crystal; space group; system; theory; remark; ionisation energy [eV]; measured
AlGaO3; R3m; 2D slab, 1 monolayer; GGA-PBEsol; doubtful; 6.01; -
WMoSeTe3; -; 2D slab; r²SCAN; doubtful; 4.61; -
calcium hydride fluoride; F-43m; (1 1 0) surface, 7.7 Å thin film; GGA-PBEsol; -; 4.94; -
NaCl-type sodium iodide; -; (1 1 0) surface, 4.5 Å thin film; GGA-PBEsol; -; 5.82; NaI (Fm-3m): ionisation energy 7.3 eV (photoemission threshold)
GST124; -; 2D slab; r²SCAN; doubtful; 5.28; -
ordered PbS0.75Se0.25; R-3m; (11-20) surface, 10.5 Å thin film; HSE03; -; 4.54; -
AlGa3P2As2; Cm; (0 1 0) surface, 9.8 Å thin film; r²SCAN; -; 5.49; -
LaSbTe; P4/nmm; (1 0 0) surface, 8.7 Å thin film; DFT-LDA; -; 4.55; -
HPbOBr; Pnma; (100) surface, 7.3 Å film; r²SCAN; -; 6.76; -
MgZrN2; R-3m; (11-20) surface, 6.4 Å film; GGA-PBEsol; -; 3.75; -
ordered Sn0.25Si0.75; P3m1; (11-20) surface, 6.0 Å film with H-terminated surfaces; LAK; -; 5.32; -
ordered In0.6Al0.4As; Imm2; (1 0 0) surface, 4.2 Å thin film; GGA-PBEsol; -; 5.35; -
GaCu2ScO4; P-3m1; (11-20) surface, 6.2 Å thin film; r²SCAN+D3(BJ); -; 4.47; -
ordered Mg0.2Zn0.8S; R3m; (11-20) surface, 5.8 Å thin film; LDA+U; -; 6.53; -
ordered GaSe0.25S0.75; Cm; 2D slab, 3L; PBE0@PBE; doubtful; 6.60; -
lithium gallate; I41/amd; (0 0 1) surface, 8.5 Å thin film; GGA-PBEsol; -; 5.60; -